Calculations on an adsorbed copper cluster of 3 atoms on clean monoclinic HfO2(-111) (minimum-energy configuration found, non-reacted with the surface) with PBEsol (remark: the same calculation in r2SCAN+rVV10 missed its lab check) yield a −E_form per atom of the adsorbed cluster, relative to isolated adatoms (positive = stable) of 0.96 eV, an E_detach (one atom to an isolated adatom) of 0.97 eV, an E_f/atom, referenced to the bulk metal of 1.64 eV and an energy released per atom on forming the adsorbed cluster from free gas-phase atoms (positive if exothermic) of 2.43 eV. Calculations on the electron-attachment-induced cleavage of vapor-phase C2F5I into neutral CF3CFI and the atomic fluorine anion (parent molecule: pentafluoroiodoethane) with ωB97M-V//ωB97X-D3(BJ) (remark: not checked against measurements) yield a reaction threshold energy from thermochemistry at 0 K of 1.56 eV.